Computed values

- VIn2Ga2 (Fmmm): r²SCAN average distance d_avg from In to the 2 nearest atoms 2.715 Å